Na4Sr2SiP4 (Cc)
functional: DFT-r2SCAN
conduction-band density-of-states effective mass: 0.34 m_0
effective conduction band density of states (300 K): 5.1e+18 cm^-3
ΔE to next CB: 0.81 eV
effective mass of holes: 3.4 m_0
density of states effective mass of holes: 7.6 m_0
effective DOS Nv (T = 300 K): 5.2e+20 cm^-3

Cs4La3YO8 (R-3m)
functional: DFT-r2SCAN
conduction-band density-of-states effective mass: 0.91 m_0
effective conduction band density of states (300 K): 2.2e+19 cm^-3
ΔE to next CB: 0.00 eV
effective mass of holes: 1.9 m_0
density of states effective mass of holes: 4.0 m_0
effective DOS Nv (T = 300 K): 2e+20 cm^-3

NaCaHoBr6 (P-31c)
functional: r²SCAN+rVV10
conduction-band density-of-states effective mass: 3.9 m_0
effective conduction band density of states (300 K): 1.9e+20 cm^-3
ΔE to next CB: 0.00 eV
effective mass of holes: 1.8 m_0
density of states effective mass of holes: 2.8 m_0
effective DOS Nv (T = 300 K): 1.2e+20 cm^-3

Na2AgPmBr6 (R3)
functional: r²SCAN+rVV10
conduction-band density-of-states effective mass: 2.1 m_0
effective conduction band density of states (300 K): 7.4e+19 cm^-3
ΔE to next CB: 0.46 eV
effective mass of holes: 3.9 m_0
density of states effective mass of holes: 11 m_0
effective DOS Nv (T = 300 K): 9.3e+20 cm^-3

Tl2Ag2GeTe4 (Fmm2)
functional: r²SCAN+rVV10
conduction-band density-of-states effective mass: 0.32 m_0
effective conduction band density of states (300 K): 4.6e+18 cm^-3
ΔE to next CB: 1.19 eV
effective mass of holes: 0.35 m_0
density of states effective mass of holes: 0.69 m_0
effective DOS Nv (T = 300 K): 1.4e+19 cm^-3

BiFe2SnO6 (P1)
functional: r²SCAN+U
conduction-band density-of-states effective mass: 0.74 m_0
effective conduction band density of states (300 K): 1.6e+19 cm^-3
energy offset of the next same-spin conduction band: 0.49 eV
opposite-spin CB edge relative to the overall CB minimum: 1.03 eV
effective mass of holes: 12 m_0
density of states effective mass of holes: 8.2 m_0

K2AgI3 (Pnma)
functional: r²SCAN+rVV10
conduction-band density-of-states effective mass: 0.33 m_0
effective conduction band density of states (300 K): 4.7e+18 cm^-3
ΔE to next CB: 0.27 eV
effective mass of holes: 5.3 m_0
density of states effective mass of holes: 6.4 m_0
effective DOS Nv (T = 300 K): 4.1e+20 cm^-3

BaLaGaSe4 (P21/m)
functional: r²SCAN+rVV10
conduction-band density-of-states effective mass: 0.60 m_0
effective conduction band density of states (300 K): 1.2e+19 cm^-3
ΔE to next CB: 0.84 eV
effective mass of holes: 0.55 m_0
density of states effective mass of holes: 1.1 m_0
effective DOS Nv (T = 300 K): 2.8e+19 cm^-3

Cu2FeSbO6 (P1)
functional: r²SCAN+U
conduction-band density-of-states effective mass: 14 m_0
effective conduction band density of states (300 K): 1.3e+21 cm^-3
energy offset of the next same-spin conduction band: 0.08 eV
effective mass of holes: 4.8 m_0
density of states effective mass of holes: 5.3 m_0
effective DOS Nv (T = 300 K): 3e+20 cm^-3

Li4Br3Cl (Pmn21)
functional: DFT-r2SCAN
conduction-band density-of-states effective mass: 0.44 m_0
effective conduction band density of states (300 K): 7.3e+18 cm^-3
ΔE to next CB: 1.55 eV
effective mass of holes: 3.4 m_0
density of states effective mass of holes: 4.5 m_0
effective DOS Nv (T = 300 K): 2.4e+20 cm^-3

Am2O2(CO3) (Cmcm)
functional: DFT-r2SCAN
conduction-band density-of-states effective mass: 3.1 m_0
effective conduction band density of states (300 K): 1.4e+20 cm^-3
energy offset of the next same-spin conduction band: 0.00 eV
opposite-spin CB edge relative to the overall CB minimum: 1.98 eV
effective mass of holes: 6.4 m_0
density of states effective mass of holes: 6.9 m_0

RbGdHgSe3 (Cmcm)
functional: r²SCAN+rVV10
conduction-band density-of-states effective mass: 0.27 m_0
effective conduction band density of states (300 K): 3.5e+18 cm^-3
energy offset of the next same-spin conduction band: 0.57 eV
effective mass of holes: 0.78 m_0
density of states effective mass of holes: 1.1 m_0
effective DOS Nv (T = 300 K): 2.9e+19 cm^-3

YNi(SO4)(OH)3 (Pnma)
functional: r²SCAN+U
conduction-band density-of-states effective mass: 26 m_0
effective conduction band density of states (300 K): 3.4e+21 cm^-3
energy offset of the next same-spin conduction band: 0.00 eV
effective mass of holes: 10 m_0
density of states effective mass of holes: 11 m_0
effective DOS Nv (T = 300 K): 9e+20 cm^-3

CdIn6Cl8 (R-3)
functional: r²SCAN+rVV10
conduction-band density-of-states effective mass: 5.2 m_0
effective conduction band density of states (300 K): 2.9e+20 cm^-3
ΔE to next CB: 0.10 eV
effective mass of holes: 1.8 m_0
density of states effective mass of holes: 6.1 m_0
effective DOS Nv (T = 300 K): 3.7e+20 cm^-3

TaVCo2Sn2 (Pm)
functional: DFT-r2SCAN
conduction-band density-of-states effective mass: 0.72 m_0
effective conduction band density of states (300 K): 1.5e+19 cm^-3
ΔE to next CB: 0.05 eV
effective mass of holes: 1.6 m_0
density of states effective mass of holes: 2.8 m_0
effective DOS Nv (T = 300 K): 1.2e+20 cm^-3

Na2VOF5 (P1)
functional: DFT-r2SCAN
conduction-band density-of-states effective mass: 48 m_0
effective conduction band density of states (300 K): 8.3e+21 cm^-3
ΔE to next CB: 0.89 eV
effective mass of holes: 27 m_0
density of states effective mass of holes: 21 m_0
effective DOS Nv (T = 300 K): 2.5e+21 cm^-3